According to rev-vdW-DF2, a 2D form of Al2InTlBr8 (P-1) (1-layer) has a mean electron effective mass of 0.58 electron masses.
According to r2SCAN+rVV10, TiZrHfGeO8 (P222) (remark: doubtful) has a mean electron effective mass of 2.58 electron masses.